compound & case & method & remark & Φ_bare [eV] \\
\hline
bare Al(111) substrate & ordered monolayer of the thiol C2H6S (R-SH → RS* + ½ H2, R = ethyl), 4.15 molecules per nm², 2 per cell & r²SCAN+rVV10 on rev-vdW-DF2 geometries & not checked against measurements & 4.15 \\
bare Cu(100) substrate & ordered monolayer of the carboxylic acid C8H8O2 (R-COOH → RCOO* + ½ H2, R = benzyl), 3.94 molecules per nm², 2 per cell & optB88-vdW on rev-vdW-DF2 geometries & not checked against measurements; noisy by about 0.05 eV & 4.84 \\
bare Re(0001) substrate & ordered monolayer of the carboxylic acid C19H38O2 (R-COOH → RCOO* + ½ H2, R = octadecyl), 5.08 molecules per nm², 1 per cell & optB88-vdW on rev-vdW-DF2 geometries & not checked against measurements; noisy by about 0.05 eV & 5.25 \\
bare Rh(111) substrate & ordered monolayer of the phosphonic acid C12H27O3P (R-PO(OH)2 → RPO3* + H2, R = dodecyl), 4.6 molecules per nm², 2 per cell & optB88-vdW on rev-vdW-DF2 geometries & not checked against measurements; noisy by about 0.05 eV & 5.47 \\